Hf3Sn (Pm-3n) was studied in r2SCAN+D3(BJ)-ATM, where its heat of formation equals -0.3 eV per atom.

orthorhombic Li<sub>2</sub>Au<sub>2</sub>SeS (Amm2) ((1+1) SL) was studied in TM (remark: doubtful: it includes the strain energy of another functional's geometry), where its heat of formation equals -0.5 eV per atom.

tetragonal MoBO4 (I-4) was studied in OFR2, where its heat of formation equals -2.0 eV per atom.

Within PET-MAD-S 1.6 (machine-learned potential), tetragonal BaSrHgSn (P4/mmm) ((1+1) SL) is found to have a heat of formation of -0.7 eV per atom.

tetragonal Ti<sub>2</sub>TaVN<sub>2</sub> (P4mm) was studied in PET-OMat-S (machine-learned potential), where its heat of formation equals -1.2 eV per atom.

V3Mo3Sn2 (R-3) (2 + 2 superlattice) was studied in PBEsol, where its heat of formation equals -0.1 eV per atom.

hexagonal ZrPdGa (P6<sub>3</sub>/mmc) was studied in r²SCAN, where its heat of formation equals -0.8 eV per atom.

Within PET-OMat-S (machine-learned potential), trigonal YAgTe<sub>2</sub> (P-3m1) is found to have a heat of formation of -0.9 eV per atom.

Within HSE06, orthorhombic Pd<sub>4</sub>Ag<sub>2</sub>AlGa (Pmmm) ((2+2) SL) is found to have a heat of formation of -0.7 eV per atom.

Within r²SCAN, Cu2Al3 (P-3m1) is found to have a heat of formation of -0.2 eV per atom.

Within r²SCAN, cubic Pd<sub>3</sub>Al (Pm-3m) is found to have a heat of formation of -0.6 eV per atom.

trigonal NaAlTe<sub>2</sub> (P-3m1) was studied in vdW-DF2, where its heat of formation equals -0.7 eV per atom.

tetragonal Pd<sub>4</sub>CoNi (P4/nmm) was studied in OFR2 (remark: doubtful: it includes the strain energy of another functional's geometry), where its heat of formation equals 0.0 eV per atom.

rhombohedral Sr<sub>2</sub>CoGe (R3m) was studied in PET-OMat-S (machine-learned potential), where its heat of formation equals -0.3 eV per atom.

Within TM, trigonal AgCu<sub>3</sub>Au<sub>3</sub>In (P3m1) ((2+2) SL) (remark: doubtful: it includes the strain energy of another functional's geometry) is found to have a heat of formation of 0.0 eV per atom.

orthorhombic Ta<sub>4</sub>VW (Pmmm) ((2+2) SL) was studied in HSE06, where its heat of formation equals 0.0 eV per atom.

Within rSCAN, orthorhombic Ti<sub>4</sub>In (Immm) (remark: doubtful: it includes the strain energy of another functional's geometry) is found to have a heat of formation of -0.1 eV per atom.

orthorhombic LaPtGe<sub>2</sub> (Cmcm) was studied in MACE-MPA-0 (machine-learned potential), where its heat of formation equals -0.9 eV per atom.

Within HSE06, orthorhombic PdAu<sub>4</sub> (Immm) (remark: doubtful: it includes the strain energy of another functional's geometry) is found to have a heat of formation of -0.1 eV per atom.

Within HSE06, hexagonal BaCuBi (P6<sub>3</sub>/mmc) (remark: doubtful: it includes the strain energy of another functional's geometry) is found to have a heat of formation of -0.7 eV per atom.

Within r²SCAN, monoclinic SrAgBiS<sub>3</sub> (P2<sub>1</sub>/m) is found to have a heat of formation of -1.0 eV per atom.

orthorhombic Ca<sub>2</sub>Al<sub>2</sub>Ga<sub>2</sub>SnGe (Cmm2) ((2+2) SL) was studied in LDA (remark: doubtful: it includes the strain energy of another functional's geometry), where its heat of formation equals -0.3 eV per atom.

Within r²SCAN, orthorhombic HfNbPt<sub>2</sub>Ge<sub>2</sub> (Pmn2<sub>1</sub>) is found to have a heat of formation of -0.8 eV per atom.

Within SCAN, trigonal YCu<sub>3</sub>As<sub>2</sub> (P-3m1) (remark: doubtful: it includes the strain energy of another functional's geometry) is found to have a heat of formation of -0.6 eV per atom.